First-principles data

* Al₄Sb₃As (P4̄3m, No. 215), N at the Sb position (N_Sb), an ordered alloy, with the pure elements as reservoirs: HSE06 hybrid DFT (remark: not checked against measurements) formation energy with Fermi level in mid gap 0.43 eV, most stable charge with Fermi level in mid gap 0.00 e, formation energy with Fermi level at valence band top (charge 0) 0.43 eV
* bare β-Ga₂O₃(010), ordered monolayer of the alcohol C4H10O (R-OH → RO* + H*, R = butyl, H* on a surface anion), 2.91 molecules per nm², 2 per cell: BEEF-vdW on rev-vdW-DF2 geometries (remark: this kind of calculation missed its lab check; such changes were mostly too negative) change in work function on coating (the step in the vacuum level, with no band bending) -1.38 eV